Calculated properties

compound & symmetry & system & theory & remark & formation energy E$_f$ [eV] \\
\hline
ordered Ge$_{0.75}$Si$_{0.25}$ & No. 5 & neutral antisite silicon on the germanium sublattice (Si$_{Ge}$) (site 5 of 5), Ge-rich limit, 24-atom supercell & HSE06 & doubtful: it includes the strain energy of another functional's geometry & -0.67 \\
In$_2$Ga$_3$P$_3$S$_3$ & No. 6 & neutral gallium monovacancy (V$_{Ga}$) (next to 3 P and 1 S), 33-atom supercell, elemental reference states & PBEsol & - & 3.76 \\
titanium niobium nitride TiNb$_2$N$_3$ & No. 187 & neutral titanium monovacancy (V$_{Ti}$), 48-atom supercell, elemental reference states & PBEsol & - & 3.40 \\
AgCuAl$_3$ intermetallic & No. 107 & neutral copper monovacancy (V$_{Cu}$), 45-atom supercell, elemental reference states & HSE06 & doubtful: it includes the strain energy of another functional's geometry & 0.68 \\
monoclinic V6C5 & C2/m & neutral V vacancy (site 2 of 2), 33-atom cell, V-rich & r2SCAN+rVV10 & - & 4.50 \\
TaRhCoZn intermetallic & No. 119 & neutral antisite cobalt on the rhodium sublattice (Co$_{Rh}$), 32-atom supercell, elemental reference states & HSE06 & doubtful: it includes the strain energy of another functional's geometry & 1.69 \\
ordered HfS$_{1.25}$Se$_{0.5}$Te$_{0.25}$ & No. 8 & neutral sulfur monovacancy (V$_{S}$) (site 2 of 5), 24-atom supercell, elemental reference states & MACE-MPA-0 (machine-learned potential) & doubtful: it includes the strain energy of another functional's geometry & 3.55 \\
Bi$_4$Sb$_2$Se$_3$Te$_6$ & No. 156 & neutral antisite antimony on the bismuth sublattice (Sb$_{Bi}$) (site 2 of 4), 45-atom supercell, elemental reference states & LDA & doubtful: it includes the strain energy of another functional's geometry & 0.25 \\
cadmium zinc telluride Cd$_2$ZnTe$_3$ & No. 1 & neutral copper interstitial (Cu$_{i}$), 36-atom supercell, elemental reference states & vdW-DF3-opt1 & doubtful: it includes the strain energy of another functional's geometry & 1.90 \\
Cu11Ga3 & Pm & neutral Ga vacancy (site 2 of 2), 28-atom cell, Ga-rich & optB88-vdW & doubtful: it includes the strain energy of another functional's geometry & 1.03 \\
Si$_8$C$_7$Ge & No. 25 & neutral carbon monovacancy (V$_{C}$) (site 5 of 5), 64-atom supercell, elemental reference states & HSE06 & doubtful: it includes the strain energy of another functional's geometry & 4.20 \\
InAlPAs & Cm & neutral In-on-Al antisite (next to 1 As and 3 P), 36-atom cell, from the pure elements & PBEsol & - & 0.60 \\
zirconium lead phosphide Zr$_5$Pb$_3$P & No. 193 & neutral zirconium monovacancy (V$_{Zr}$) (17-fold site), 36-atom supercell, elemental reference states & BEEF-vdW & doubtful: it includes the strain energy of another functional's geometry & 2.33 \\
magnesium cadmium zinc oxide Mg$_3$CdZn$_2$O$_6$ & No. 21 & neutral antisite cadmium on the zinc sublattice (Cd$_{Zn}$), 24-atom supercell, elemental reference states & SevenNet-0 (machine-learned potential) & - & 1.10 \\
HfIr$_6$Ga$_5$ intermetallic & No. 71 & neutral antisite iridium on the gallium sublattice (Ir$_{Ga}$) (next to 6 Ga and 8 Ir), 24-atom supercell, elemental reference states & PET-OMat-S (machine-learned potential) & - & 1.30 \\
ZrRh5P & P4/mmm & neutral Rh vacancy (12-fold site), 28-atom cell, from the pure elements & r2SCAN & - & 2.17 \\
Li$_2$PtAl intermetallic & No. 216 & neutral antisite lithium on the platinum sublattice (Li$_{Pt}$), 64-atom supercell, elemental reference states & r2SCAN & doubtful & 2.68 \\
RuBr$_3$ (ruthenium(III) bromide) & No. 193 & neutral copper interstitial (Cu$_{i}$), Ru-rich limit, 24-atom supercell & BEEF-vdW & doubtful: it includes the strain energy of another functional's geometry & 0.33 \\
NbVW & Imma & neutral W vacancy, 36-atom cell, from the pure elements & r2SCAN+SOC & doubtful: it includes the strain energy of another functional's geometry & 3.71 \\
IrCoNi2Al4 & I4mm & neutral Al vacancy (site 1 of 2), 32-atom cell, from the pure elements & MACE-MPA-0 (machine-learned potential) & - & 2.53 \\
ordered Sn$_{0.3125}$Ge$_{0.5625}$Si$_{0.125}$ & No. 8 & neutral tin monovacancy (V$_{Sn}$) (site 2 of 5), 48-atom supercell, elemental reference states & PBEsol & doubtful & -0.06 \\
indium gallium aluminum nitride In$_3$GaAl$_3$N$_7$ & No. 160 & neutral indium monovacancy (V$_{In}$) (site 3 of 3), 42-atom supercell, elemental reference states & HSE06 & doubtful: it includes the strain energy of another functional's geometry & 5.95 \\
V$_{12}$Al$_3$Sn intermetallic & No. 47 & neutral vanadium monovacancy (v$_{V}$) (site 1 of 5), 32-atom supercell, elemental reference states & HSE06 & doubtful: it includes the strain energy of another functional's geometry & 2.53 \\
YSc3Al4N8 & Cm & neutral O interstitial, 48-atom cell, from the pure elements & PBEsol & doubtful: the cell isn't fully relaxed & -0.62 \\